Computed values

Task: estimate the PBEsol on HSE06 geometries result for Be on Al's site next to Y on Al's site in wurtzite AlN in P63mc (charge 0, spin 1/2, about C1 symmetry, nucleus: Al with 4 N at 1.88 to 1.90 Å, 4.37 Å from the atom with the most spin) (remark: the isotropic part lacks core polarization).
Answer: isotropic ²⁷Al hyperfine coupling a 13.9 MHz and axial ²⁷Al hyperfine coupling b (A∥ = a + 2b) 4.45 MHz

Q: What does PBEsol on HSE06 geometries give for a tantalum substitutional on aluminum in α-Al2O3 in R-3c, No. 167 (charge -3, spin 1/2, about C1 symmetry, nucleus: Al with 6 O at 1.86 to 2.07 Å, 3.59 Å from the atom with the most spin) (remark: this charge is never the stable one; the isotropic part lacks core polarization)?
A: The isotropic ²⁷Al hyperfine coupling a is 13.2 MHz and the axial ²⁷Al hyperfine coupling b (A∥ = a + 2b) is 0.89 MHz.

Q: What does HSE06 give for an aluminum substitutional on titanium complexed with a hydrogen interstitial in tetragonal TiSrO3 (charge +1, spin 1/2, about C1 symmetry, nucleus: Al with 6 O at 1.85 to 2.06 Å and 1 H at 2.06 Å, part of the defect, 1.89 Å from the atom with the most spin) (remark: some of the distortion may be the host's own; the isotropic part lacks core polarization)?
A: The isotropic ²⁷Al hyperfine coupling a is -26.1 MHz and the axial ²⁷Al hyperfine coupling b (A∥ = a + 2b) is -0.53 MHz.

Q: What does HSE06 give for an aluminum substitutional on silicon complexed with an aluminum substitutional on silicon in hafnon (HfSiO4) (charge -1, spin 1/2, about Cs symmetry, nucleus: Al with 4 O at 1.70 to 1.81 Å, part of the defect, 1.81 Å from the atom with the most spin) (remark: this charge is never the stable one; the isotropic part lacks core polarization)?
A: The isotropic ²⁷Al hyperfine coupling a is -21.3 MHz and the axial ²⁷Al hyperfine coupling b (A∥ = a + 2b) is 1.40 MHz.

Q: What does DD-PBE0 on HSE06 geometries give for Al on Si's site next to B on Si's site in 4H-SiC in P63mc (4H polytype, charge -1, spin 1/2, on the hexagonal site of Si and the quasi-cubic site of Si, about Cs symmetry, nucleus: Al with 4 C at 1.97 to 2.02 Å, part of the defect, 3.13 Å from the atom with the most spin) (remark: the isotropic part lacks core polarization)?
A: The isotropic ²⁷Al hyperfine coupling a is 2.71 MHz and the axial ²⁷Al hyperfine coupling b (A∥ = a + 2b) is 1.92 MHz.

Q: What does HSE06 give for an aluminum substitutional on germanium complexed with a silicon substitutional on germanium in alpha-quartz GeO2 (charge +1, spin 1, about C1 symmetry, nucleus: Al with 4 O at 1.68 to 1.84 Å, part of the defect, 1.84 Å from the atom with the most spin) (remark: the isotropic part lacks core polarization)?
A: The isotropic ²⁷Al hyperfine coupling a is -24.2 MHz and the axial ²⁷Al hyperfine coupling b (A∥ = a + 2b) is -0.77 MHz.

Task: estimate the r²SCAN on HSE06 geometries result for an aluminum substitutional on silicon complexed with an yttrium substitutional on zirconium in ZrSiO4 in I41/amd, No. 141 (charge -1, spin 1/2, about Cs symmetry, nucleus: Al with 4 O at 1.70 to 1.80 Å, part of the defect, 1.8 Å from the atom with the most spin) (remark: the isotropic part lacks core polarization).
Answer: isotropic ²⁷Al hyperfine coupling a -24.4 MHz and axial ²⁷Al hyperfine coupling b (A∥ = a + 2b) 1.21 MHz

Q: What does PBEsol on HSE06 geometries give for an aluminum substitutional on hafnium complexed with a nitrogen substitutional on oxygen in ZrHfO4 in Pc, No. 7 (polar orthorhombic phase, Hf and Zr in alternate (001) planes, charge -1, spin 1/2, on the O site with 2 Hf and 1 Zr at a mean 2.11 Å, about C1 symmetry, nucleus: Al with 5 O at 1.91 to 2.06 Å and 1 N at 1.97 Å, part of the defect, 1.97 Å from the atom with the most spin) (remark: this charge is never the stable one; the isotropic part lacks core polarization)?
A: The isotropic ²⁷Al hyperfine coupling a is -34.7 MHz and the axial ²⁷Al hyperfine coupling b (A∥ = a + 2b) is 0.91 MHz.

Q: What does HSE06 give for Al on Si's site next to Ti on Si's site in β-Si3N4 in P63/m (charge 0, spin 1/2, about C1 symmetry, nucleus: Al with 4 N at 1.81 to 1.90 Å, part of the defect, 1.9 Å from the atom with the most spin) (remark: the isotropic part lacks core polarization)?
A: The isotropic ²⁷Al hyperfine coupling a is -19.4 MHz and the axial ²⁷Al hyperfine coupling b (A∥ = a + 2b) is 0.45 MHz.